## amorphous InGaZnO4 (a-InGaZnO4), In atom (neighbours O at 2.06, 2.09, 2.12 and 2.22 Å; H at 1.82 Å; nearest metal In at 3.20 Å; 1.82 Å from the defect) at an O vacancy holding two H (charge 0; as one H on metal and a hydroxyl; the missing O was bonded to 3 In; nearest metals In at 2.0 Å, In at 2.1 Å, In at 2.3 Å, Zn at 3.0 Å and Zn at 3.2 Å)
r2SCAN ΔSCF results
remark: not checked against measurements; a learned potential made the glass; it may ionize in a larger cell; includes a lasting rearrangement of the glass
core-level In 3d binding-energy shift (relative to its element's mean in the defect-free film): -0.09 eV

## tetragonal Cu2CaGe2 in I4/mmm, (001) surface orientation, [100] transport direction, no grain boundaries, purely diffuse surface scattering
r2SCAN + a Boltzmann size-effect model results
remark: not checked against measurements; its bulk resistivity comes from a calculation that missed its lab check
thin-film resistivity at 295 K (5 nm thick): 24.3 μΩ cm
thin-film resistivity at 295 K (10 nm thick): 18.7 μΩ cm
thin-film resistivity at 295 K (20 nm thick): 15.3 μΩ cm